Calculated properties

1. (111)-oriented polar orthorhombic ZrO2 (space group Pca2_1) between short-circuited (0001)-oriented ruthenium electrodes, 6 cation planes thick, hcp Ru strained to fit the film, abrupt single-domain model, polarization counted from cubic fluorite, with 1/2 N added for each outermost cation at its top interface, polarized away from the top interface, at the interface that the polarization points away from: r²SCAN+rVV10 (remark: not checked against measurements) areal density of contacts from the film's Zr to the electrode's Ru 26.3 per nm², shortest length of contacts from the film's Zr to the electrode's Ru 3.07 Å, mean length of contacts from the film's Zr to the electrode's Ru 3.52 Å